r2SCAN meta-GGA gives V substituting for Ta in TaMn2Ga in P4/mmm (1 in 8) (remark: doubtful) a D(E) averaged from about 0.4 eV below to about 0.4 eV above E_F of 0.637 states/eV per atom, a spin polarisation near the Fermi level of -7.02 %, a net spin magnetic moment per cell of 25.68 μB and a maximum local spin moment of 2.430 μB. r2SCAN meta-GGA gives a neutral Ti interstitial in As1 C2 P1 Ti4 in P-6m2 (32-atom cell) a greatest distance moved by any host atom of 1.815 Å. HSE06 hybrid DFT predicts that a (100) slab of Ni2Si (dinickel silicide) (about 8 Å thick, with Co for the outermost Ni) has a net magnetization of 0.19 μB per atom. r2SCAN meta-GGA predicts that neutral O in an interstitial position in Au2 Hf1 Zr1 in P4mm (32-atom cell) has a greatest distance moved by any host atom of 0.091 Å. HSE06 hybrid DFT gives the (0 1 0) surface plane of Ag1 Cl3 Mg1 in P21/m (13.0 Å film) an ionization energy of 7.46 eV. DFT (PBEsol) predicts that Br4 Hg1 Pb2 in C2/m (remark: without LO-TO splitting) has an ω_max(Γ) of 123 cm⁻¹. HISS gives the (1 0 0) surface plane of Cs1 Pd1 Rb1 Se2 in Imm2 (11.5 Å film) a CBM depth below vacuum of 2.07 eV. r2SCAN meta-GGA predicts that a neutral Mo vacancy in Ti4MoCu3 in P4/mmm (32-atom cell) has a D(E) averaged from about 0.4 eV below to about 0.4 eV above E_F of 0.898 states/eV per atom, a spin polarisation near the Fermi level of 6.46 %, a net spin magnetic moment per cell of 9.915 μB and a maximum local spin moment of 0.747 μB. DFT (PBEsol) gives Au8Al in I4/mmm an a of 8.673 Å, a length of lattice vector c of 4.011 Å, a crystallographic density D_x of 17.64 g cm⁻³, an average nearest-neighbour interatomic distance of 2.827 Å and a minimum interatomic distance of 2.808 Å. DFT (PBEsol) predicts that a neutral Al-on-Ce antisite in Al3 Ce1 Pd1 in I4mm (25-atom cell) (remark: doubtful) has a net spin magnetic moment per cell of 1.072 μB. TM gives Te8 Ti1 Zr3 in R-3m (remark: doubtful) a D(E) averaged from about 0.4 eV below to about 0.4 eV above E_F of 0.349 states/eV per atom. Experimentally, undoped GaP0.5As0.5 (alloy, F-43m) has a band gap of 2.05 eV. HSE06 hybrid DFT predicts that a neutral As vacancy in Ga2PAs in P21/m (32-atom cell) has a computed largest spacing between adjacent energy levels near the Fermi level of 0.480 eV and a computed ε(lowest unoccupied) − ε(highest occupied) of 0.000 eV. HSE06 hybrid DFT gives B2 Mo5 P1 in Fmmm a D(E) averaged from about 0.4 eV below to about 0.4 eV above E_F of 0.502 states/eV per atom. PBEsol+DMFT predicts that Ca1 O4 Ru1 in I41/amd has a largest persistent d-electron local moment in the paramagnet of 1.244 μB and a max. d-shell μ_inst of 1.939 μB. r2SCAN+rVV10 gives a neutral Y vacancy defect in a sheet of Br2 F1 Y1 (36-atom cell, from the pure elements) (remark: doubtful: it includes the strain energy of another functional's geometry) an energy of formation of 12.81 eV. MS-PBEl predicts that a neutral Ge-on-Te antisite (next to 1 Ag, 2 Ge and 3 La) in Ag1 Ge1 La1 Te3 in P21/m (24-atom cell, from the pure elements) (remark: doubtful: it includes the strain energy of another functional's geometry) has an energy of formation of 2.44 eV.